First-principles data

an a-Ti0.9Tb0.1O1.95/4H-SiC gate stack was studied in r2SCAN with hybrid band edges (remark: a learned potential made the glass; this method failed a lab check: barrier for electrons; 4f levels left out), where its band offset CBM(Ti0.9Tb0.1O1.95) − CBM(4H-SiC) equals -0.443 eV.

Pm-3m YPd3(110) on P213 ZrOS(110) was studied in r2SCAN+rVV10 with HSE06 band edges (remark: this method failed a lab check: a barrier's change between two metals on one substrate), where its E_c − E_F at the interface equals 1.00 eV and its E_F − E_v at the interface equals 2.48 eV.

the tungsten(110)/strontium hafnate (001) interface was studied in r2SCAN+rVV10, where its interfacial separation equals 1.45 Å.

Within r2SCAN+rVV10 with HSE06 band edges, the tetragonal silver indium sulfide (110)/tetragonal InGaP2(112) [zincblende (110)] heterojunction, lattice match 2 (remark: not checked against measurements) is found to have a band offset VBM(AgInS2) − VBM(InGaP2) of -0.49 eV and a band offset CBM(AgInS2) − CBM(InGaP2) of -0.82 eV.

Within r2SCAN+rVV10 with HSE06 band edges, the gold(001)/sodium tantalate (120) interface is found to have an E_c − E_F at the interface of 0.50 eV.

Im-3m Nb(110) on P63cm YInO3(11-20) was studied in r2SCAN+rVV10, where its minimum distance across the interface d_min equals 2.01 Å and its interface dipole potential step ΔV equals 1.26 eV.

tetragonal CoGa3(111)/trigonal SrMg2As2(0001) was studied in r2SCAN+rVV10, where its minimum distance across the interface d_min equals 2.55 Å and its interface dipole potential step ΔV equals 1.57 eV.

Within r2SCAN with HSE06 band edges, crystalline Ir3Ni on amorphous Al2O3 (remark: a learned potential made the glass; doubtful) is found to have an E_F − E_v at the interface of 3.357 eV.